With r2SCAN meta-GGA, we obtain for In₅N₂As₃ (space group Imm2, orthorhombic) a softest optical mode frequency at q = 0 (negative if unstable) of 47.07 cm⁻¹. Calculations on CoPt3 (space group Pm-3m) with DFT-LDA yield a softest optical mode frequency at q = 0 (negative if unstable) of 124.8 cm⁻¹. Calculations on CoFe₂Ge (space group P4/mmm, tetragonal) with HISS yield a softest optical mode frequency at q = 0 (negative if unstable) of 179.4 cm⁻¹. With DFT-LDA, we obtain for ZrSnCl₆ (space group R-3, rhombohedral) (+1.6% strain along the [0001] axis, no transverse cell relaxation) a softest optical mode frequency at q = 0 (negative if unstable) of 51.82 cm⁻¹. Calculations on ZnK₂GeO₄ (space group I-4, tetragonal) (same cell size and shape as K₂CdGeO₄) with r2SCAN meta-GGA yield a softest optical mode frequency at q = 0 (negative if unstable) of 70.49 cm⁻¹, an average ε∞ of 2.922, a directionally averaged long-wavelength refractive index of 1.709 and an optical birefringence (extraordinary minus ordinary) of -0.031. Calculations on Cu₂CoCa (space group R3m, rhombohedral) with DFT (PBEsol) yield a softest optical mode frequency at q = 0 (negative if unstable) of 94.80 cm⁻¹. Calculations on Sn₂Pd (space group Fm-3m, cubic) with r2SCAN meta-GGA yield a softest optical mode frequency at q = 0 (negative if unstable) of 127.0 cm⁻¹. With r2SCAN meta-GGA, we obtain for KBrCl₂ (space group R-3m, rhombohedral) (same cell size and shape as RbBrCl₂) a softest optical mode frequency at q = 0 (negative if unstable) of 36.62 cm⁻¹, an average ε∞ of 3.055, a directionally averaged long-wavelength refractive index of 1.748 and an optical birefringence (extraordinary minus ordinary) of 0.587. Calculations on Al₄ZnSb₄S (space group R3m, rhombohedral) with r2SCAN meta-GGA yield a softest optical mode frequency at q = 0 (negative if unstable) of 39.72 cm⁻¹. Calculations on Li₂Sr (space group P6/mmm, hexagonal) with DFT-LDA yield a softest optical mode frequency at q = 0 (negative if unstable) of 119.0 cm⁻¹. With PET-OMat-S (machine-learned potential), we obtain for Ag₂BaGeSSe₃ (space group P1, triclinic) (ε_[100] = +1%, uniaxial) a softest optical mode frequency at q = 0 (negative if unstable) of 32.35 cm⁻¹. With PET-MAD-S 1.6 (machine-learned potential), we obtain for InPdNb₃Hf (space group P1, triclinic) a softest optical mode frequency at q = 0 (negative if unstable) of 54.97 cm⁻¹.